Compound, Space group, System, Functional, Remark, Result
(01-12)-oriented rhombohedral Y2Os3Ir surface, #166, -, r²SCAN, -, work function 3.90 eV
Cu5GaSi2Se8, P1, (001) surface, r²SCAN, -, E_surf 0.32 J/m²
(010)-oriented orthorhombic ScHfTaO6 surface, #60, against: SiC, "band alignment (HSE06, as a correction to r²SCAN)", from the mean of two faces 0.5 eV apart; about 0.9 eV less on a face of like energy, conduction-band discontinuity ΔEC relative to cubic SiC at the HSE06 level 2.03 eV
trigonal CaY3BiSi3O13, #147, -, r²SCAN, -, shear modulus μ 52 GPa; tensile modulus 137 GPa
Zr9Au4C6, I4/mmm, -, r²SCAN, -, formation energy from the elements -0.83 eV atom⁻¹
orthorhombic CsBa2La4Al3Ti2Ta2O22, #63, -, r²SCAN, -, D_calc 6.48 g cm⁻³; energy relative to the most stable decomposition products 9 meV atom⁻¹; cohesive energy of the solid 6.74 eV atom⁻¹
CsNb4O10, C2/m, -, r²SCAN, -, compression modulus 57 GPa
tetragonal Ce3Si6N11, #100, -, r²SCAN, -, average volume per atom 12.5 Å3/atom
hexagonal Nb5Ge3B, #193, -, r²SCAN, -, shear modulus μ 120 GPa; tensile modulus 301 GPa
orthorhombic LiGaSiO4, #74, -, r²SCAN, -, computed energy band gap 5.05 eV
(10-11)-oriented rhombohedral Hf3N surface, #166, -, r²SCAN, -, E_surf 2.12 J/m²
orthorhombic Ba3Pu2O7, #36, -, HSE06, -, computed smallest valence-to-conduction band separation at the same k-point 2.89 eV; computed band-gap energy (incl. SOC) 2.80 eV
Th3Cu3Be2Si, P-62m, -, r²SCAN, -, magnetic moment per atom 0.14 μB/atom
rhombohedral Ca2AgN, #166, -, r²SCAN, -, formation energy from the elements -0.66 eV atom⁻¹
(11-1)-oriented monoclinic Zr2Ni6Rh surface, #12, -, r²SCAN, -, E_surf 2.29 J/m²
K4TeSe, P4/mmm, -, "r²SCAN+rVV10, at 300 K with vibrations", -, r2SCAN volume at 300 K including vibrational effects 41.67 Å3/atom